Calculations on a Nb-for-Ta substitution (Nb_Ta) (3-fold site) in ε-tantalum nitride (P-62m) (1/18 substitution) with DFT-PBEsol yield a ΔE_sub of -0.04 eV. Calculations on NiPdSi2(100) surface (Pmn21) (6.8 Å thick) with DFT-PBE yield a work function of 4.61 eV. Calculations on the (11-20) surface of wurtzite MgSe (P63mc) (8.4 Å film) with HSE06@PBE yield a calculated min. direct gap of 3.789 eV. Measurements on bulk MgSe (zinc blende, F-43m) find a band gap of 4.05 eV (300 K). Calculations on In4S4TeSe (P1) with DFT-PBE yield a cell volume per atom of 25.1 Å3/atom. With PBE+D3(BJ), we obtain for a 2D sheet of ReMoS2Te2 (Cm) (2 ML) an avg. NN distance rNN of 2.485 Å, a thickness t measured between outermost atomic centres of 10.55 Å and a mean layer spacing of 6.620 Å. With DFT-PBE, we obtain for NaCl-type sodium hydride(110) surface (8.5 Å thick) an ionization potential of 4.05 eV. Calculations on a Co-for-Ni substitution (Co_Ni) (site 5 of 8) in ordered Ni2Ge0.25Si0.75 (Pm) (1/16 substitution) with DFT-PBEsol yield an a-axis length of 4.963 Å, a cell length b of 3.705 Å, a lattice parameter c of 7.052 Å, an average distance from the impurity site to the 13 nearest atoms of 2.532 Å and a per-atom volume change ΔV/V0 of -0.197 %. With DFT-PBEsol, we obtain for a 2D sheet of ordered Ta0.5Nb0.5MoS4 a D(E) averaged from about 0.4 eV below to about 0.4 eV above EF of 0.441 states/eV per atom. Calculations on the (111) surface of vacancy-ordered double perovskite Rb2TiCl6 (Fm-3m) (17.7 Å film) with WC yield an ionization potential of 6.52 eV. With DFT-HSE06, we obtain for ordered In0.5Al0.5P0.5As0.5(11-20) surface (R3m) (12.4 Å thick) a calculated energy gap of 1.70 eV. With DFT-PBE, we obtain for a sheet of tolbachite (CuCl2) (C2/m) (2 layers) a CBM depth below vacuum of 6.45 eV. Calculations on a neutral Ge monovacancy (V_Ge) (site 4 of 7) in Ge7Si5 (P3m1) (48 atoms per supercell) with optB88-vdW (remark: doubtful: the moment doesn't fit the electron count, so bands are partly filled on this k-mesh) yield a total spin moment ms of the cell of 0.667 μ_B and a largest atomic spin magnetic moment of 0.128 μ_B. With DFT-PBEsol, we obtain for FeMnS2O8 (C2/m) (remark: doubtful: it includes the strain energy of another functional's geometry) a mixing enthalpy with respect to Cmcm MnSO4 and Cmcm FeSO4 of -2.383 meV atom⁻¹. With DFT-PBEsol, we obtain for a (10-10)-oriented film of NbTa2N3 (roughly 14 angstroms thick, using the ordered phase's crystallographic axes) a D(E) averaged from about 0.2 eV below to about 0.2 eV above EF of 0.397 states/eV per atom. With PBE+D3(BJ), we obtain for neutral antisite In on the Ga sublattice (In_Ga) (next to 1 Ga and 3 Te) in ordered In0.25Ga0.75Te0.5Se0.5 (P3m1) (32-atom host supercell, chemical potentials taken from the elemental phases) an E_f of 0.32 eV. Calculations on ordered In0.5Al0.5Sb(11-20) surface (R3m) (4.5 Å thick) with revTPSS yield an ionization potential of 5.04 eV. Calculations on Co6TiSi5Ge (P-6m2) with PET-OMat-S (machine-learned potential) yield a transverse elastic wave velocity in the polycrystal of 4.378 km/s and a θD from elastic constants of 632.1 K. Calculations on ordered Ta0.5Nb0.5 (Pm-3m) with optB88-vdW yield a D(E) averaged from about 0.4 eV below to about 0.4 eV above EF of 1.371 states/eV per atom, a Voigt–Reuss–Hill shear modulus of 42.04 GPa, a Young's modulus (Voigt–Reuss–Hill average) of 117.1 GPa, an alloy formation energy referenced to the Im-3m phases of niobium and tantalum of 2.061 meV atom⁻¹, a ν_VRH of 0.393 and a vL (polycrystal) of 4.356 km/s. With DFT (LDA), we obtain for a 2D sheet of TiPBr a calculated largest eigenvalue gap in the neighborhood of the Fermi level of 1.309 eV and a calculated electronic gap between occupied and empty levels of 1.309 eV. With DFT-PBE, we obtain for a 2D sheet of Ge2CrMoTe6 a CBM depth below vacuum of 4.80 eV. Calculations on a neutral Y monovacancy (V_Y) (4-fold site) in LuY2LaO6 (Pm) (30-atom host supercell, chemical potentials taken from the elemental phases) with DFT-PBE (remark: doubtful: it includes the strain energy of another functional's geometry) yield an E_f of 11.93 eV. Calculations on the (111) surface plane of potassium hexachloropalladate(IV) (Fm-3m) (23.0 Å thick) with HSE06@PBE yield an ionization potential of 7.86 eV. With DFT-PBE, we obtain for the (110) surface of HfTiNi2Sn2 (Pmn21) (11.5 Å film) a CBM depth below vacuum of 4.06 eV. With DFT-PBEsol, we obtain for AgInBr4 (P21/c) a harmonic mean of the directional hole effective masses of 0.960 m₀. Calculations on InGaN2 (R3m) with PBEsol+D3 yield a cell volume per atom of 13.4 Å3/atom. With DFT-r2SCAN, we obtain for K4Na4O2I3Cl (Amm2) a mass density of 2.774 g/cm3, an avg. NN distance rNN of 2.559 Å, an a-axis length of 7.423 Å, a cell length b of 7.411 Å, a lattice parameter c of 15.16 Å and an average distance from I to the nearest atom of 3.028 Å. With DFT-PBEsol, we obtain for NiCoCaAs2(100) surface (I-4m2) (8.0 Å thick) a net magnetic moment μ of 0.04 Bohr magnetons per atom. Calculations on NbTiHfN3(110) surface (I4mm) (8.7 Å thick) with DFT-PBEsol yield an avg. NN distance rNN of 2.105 Å, a slab thickness between the outermost nuclei of 6.994 Å and a shortest interatomic contact of 2.025 Å. With PBE+D3(BJ), we obtain for a W-for-Mo substitution (W_Mo) in MoTaS2Te2 (P-6m2) (1/4 substitution) a D(E) averaged from about 0.4 eV below to about 0.4 eV above EF of 0.510 states/eV per atom. Calculations on AlGa2Zn6BN8 (P1) with DFT-PBEsol yield a mean interatomic distance between boron and its 4 nearest neighbouring atoms of 1.625 Å. With optB88-vdW, we obtain for a sheet of Ta3S5Te (Cm) (1 layer) (remark: doubtful) a D(E) averaged from about 0.2 eV below to about 0.2 eV above EF of 0.327 states/eV per atom. With r2SCAN+rVV10, we obtain for a 2D sheet of 3R-tungsten disulfide (4 ML) a harmonic mean of the directional hole effective masses of 0.723 m₀.